Computed values

At the HSE level, V_O with added F near the a-HfO2/a-In2O3 interface (in the amorphous In2O3, 6.5 Å away from interface 1) (remark: one site in one model; a lower structure may be missing; not checked against measurements) shows a binding energy relative to interstitial F 5.8 Å into amorphous In2O3, bound positive, Fermi level at the amorphous In2O3 valence band edge of 1.95 eV and a F binding energy relative to interstitial F 5.8 Å into a-In2O3, positive if bound, E_F at midgap of a-In2O3 of 1.95 eV.